Bi4Se3Te3 (R3m), +2.4% uniaxial strain along [11-20], other dimensions held by BEEF-vdW -> energy relative to the unstrained structure 3.497 meV/atom, uniaxial stress (tension positive) 1.353 GPa
tetragonal ZrTe₃ (zirconium tritelluride) (P4/mmm, no. 123) by DFT (PBEsol) -> elastic constant C11 90.76 GPa, elastic constant C12 91.71 GPa, elastic constant C13 36.18 GPa, elastic constant C33 121.2 GPa, elastic constant C44 -2.16 GPa
RbPbAs (P63mc) by rSCAN -> hole effective mass (harmonic mean over directions) 0.413 m_0
orthorhombic PbRuO₃ (Pnma, no. 62), pressure: 8 GPa by r2SCAN meta-GGA -> electronic DOS in a window of about ±0.4 eV centered on the Fermi energy 0.346 states/eV per atom, spin polarisation in the vicinity of the Fermi level -58.77 %, maximum local spin moment 1.194 Bohr magnetons
Ni2SSe (I-4m2) by PBEsol+DMFT -> largest long-lived d-shell local moment in the paramagnetic state 0.272 Bohr magnetons, largest instantaneous d-shell magnetic moment 1.026 Bohr magnetons, quasiparticle mass enhancement 1.707
orthorhombic Zr₂N₂O (Cmc2₁, no. 36), keeping the Ti₂N₂O lattice by DFT (PBEsol) (remark: doubtful) -> average high-frequency dielectric constant 8.423, static refractive index n(0) averaged over directions 2.902
orthorhombic MnNi₂ (Pnma, no. 62) by DFT (PBEsol) -> magnetization M 0.00 Bohr magnetons per atom
orthorhombic V₅Si (Cmmm, no. 65), -1% biaxial strain parallel to (001) by r2SCAN meta-GGA -> longest center-to-vertex distance in the Si coordination polyhedron 3.168 Å, ε_⊥ (normal to the (001) plane) 1.365 %
tetragonal Ta₈Ru₃Cu (P4/mmm, no. 123) by BEEF-vdW -> electronic DOS in a window of about ±0.4 eV centered on the Fermi energy 0.788 states/eV per atom
orthorhombic Ba₂TiO₃H (Immm, no. 71) by SevenNet-l3i5 (machine-learned potential) -> G_VRH 39.58 GPa, Young's modulus (Voigt–Reuss–Hill average) 102.6 GPa, Γ-point frequency of the computational cell's topmost phonon branch 1123 cm⁻¹, Poisson's ratio (Hill) 0.297, v_L (polycrystal) 4.969 km/s, transverse sound velocity v_t of the polycrystalline aggregate 2.671 km/s
trigonal GeS₂ (germanium disulfide) (P3₁21, no. 152) by DFT (PBEsol) -> hole effective mass (harmonic mean over directions) 0.961 m_0, G_VRH 10.06 GPa, Young's modulus (Voigt–Reuss–Hill average) 26.97 GPa, elastic constant C11 35.81 GPa, elastic constant C12 26.73 GPa [experiment: GeS2 (amorphous): shear modulus = 6.06 GPa (glass, listed for glass transition range), Young's modulus = 20 GPa]
LaHfSbO6 (P312) by BLYP -> ΔH_f -2.72 eV/atom
trigonal In₂Al₄As₃P₃ (P3m1, no. 156), +0.75% biaxial strain parallel to (0001) by optPBE-vdW (remark: doubtful) -> effective mass of electrons 0.36 m_0
rhombohedral LaLuP₂ (R-3m, no. 166) by DFT (PBEsol) -> electronic DOS in a window of about ±0.4 eV centered on the Fermi energy 0.156 states/eV per atom
CuAlTe2 (I-42d), -1.5% biaxial strain in the (001) plane by B3LYP -> theoretical min. direct gap 2.589 eV [experiment: unstrained CuAlTe2 (I-42d): band gap = 2.06 eV (approximate)]
Hf3Si3N8 (R3), +1.5% biaxial strain in the (0001) plane by MS2 -> effective mass of electrons 0.89 m_0